compound	space group	case	theory	remark	pair interaction energy (negative = attractive) [eV]
Ag3Rb3SbSe8	P1	closely spaced dopants	HSE12	doubtful: it includes the strain energy of another functional's geometry	0.851
Nb9Pd25Au2 intermetallic	Cm	closely spaced dopants	HSE12s	doubtful: it includes the strain energy of another functional's geometry	0.093
FeGe5N6O3	P1	closely spaced dopants	PET-OMat-S (machine-learned potential)	-	0.430
Sc5CNCl7	P1	close pair	HSE06	doubtful: it includes the strain energy of another functional's geometry	0.042
C4CrMo5N6Ta4	Cm	middle pair	r2SCAN	doubtful: the cells may differ in a second way, such as a distortion that only some of them made, so their differences needn't come from the stated change	-0.753
As10Au3Ba6Cu9Zn2	P1	middle pair	r2SCAN	doubtful	0.237
Ca2Sc2AlZn7 intermetallic	P2_1	middle pair	HISS	doubtful: it includes the strain energy of another functional's geometry	-0.026
Zn6AgTi7O21 (zinc silver titanium oxide)	R3	far configuration	r²SCANh	doubtful: it includes the strain energy of another functional's geometry	-0.625
SSe7Ta2Zr2	P-3m1	middle pair	LDA	doubtful: it includes the strain energy of another functional's geometry	0.046
Ag4Zn2Sn2S2Te5I	P1	close pair	PBEsol	doubtful	-0.349
Ca2Rh2In7Sn intermetallic	Cm	far configuration	PBEsol	doubtful: the cell, or its vacuum, may be too small for this result	0.093
Cd5CuSTe6Zn	P1	closely spaced dopants	PET-MAD-S 1.6 (machine-learned potential)	doubtful: a label or description may not fit the structure that was computed	0.169
Ge3HfN3Sc8	Cm	middle pair	PET-OMAD-S (machine-learned potential)	-	0.086
Ti7FeIn4N4 (titanium iron indium nitride)	P-3m1	middle pair	PBEsol	doubtful: the cell, or its vacuum, may be too small for this result	-0.391
Mg3Ti5BiO15 (magnesium titanium bismuth oxide)	P1	far configuration	PET-OMat-S (machine-learned potential)	-	-0.484
C21Hf7Mo2Nb12W7	P1	middle pair	rev-vdW-DF2	doubtful: it includes the strain energy of another functional's geometry	0.939
CdSb5Si2Ti4	Amm2	middle pair	HSE06	doubtful: it includes the strain energy of another functional's geometry	0.291
Nb2PtRh5 intermetallic	P4/mmm	far configuration	PBEsol	-	0.092
Ge8RuSi7	Cm	closely spaced dopants	r2SCAN	doubtful	0.225
LiSn7Se8 (lithium tin selenide)	I4/mmm	far configuration	PBEsol	doubtful: the k-mesh, or the interpolation on it, may be too coarse	0.136
N2Pd9Te16	C2/m	closely spaced dopants	rev-vdW-DF2	doubtful: it includes the strain energy of another functional's geometry	-0.499
F16La3Na3O2Sr3	P1	closely spaced dopants	PBEsol	-	-2.458
Mg19Sn2In3	P1	close pair	TM	doubtful: it includes the strain energy of another functional's geometry	0.113
CaPb7Se8 (calcium lead selenide)	P4/mmm	far configuration	GFN1-xTB (tight binding)	-	-0.010
As5Ga8Sb2Se	C2	far configuration	PET-OMat-S (machine-learned potential)	-	0.304
Nb3Mo9S6As2Se16	P321	middle pair	r2SCAN	doubtful: it includes the strain energy of another functional's geometry	0.044
BaO7Rh4S	R-3m	far configuration	PBEsol	-	-0.055
BrCa5Cl9H5	P1	far configuration	LDA	doubtful: it includes the strain energy of another functional's geometry	0.003
Al4C5ClTa2Ti8	R3m	middle pair	r2SCAN	doubtful: the reference from which the result counts may be unsound	0.299
Co17Sb (cobalt antimonide)	P-6m2	far configuration	PET-OMat-S (machine-learned potential)	-	-0.016
Mo6PS7Sr	R-3	far configuration	PBEsol	doubtful: the cell, or its vacuum, may be too small for this result	-0.127
Cr15Sb (chromium antimonide)	I4_1/amd	far configuration	HSE06	doubtful: it includes the strain energy of another functional's geometry	0.428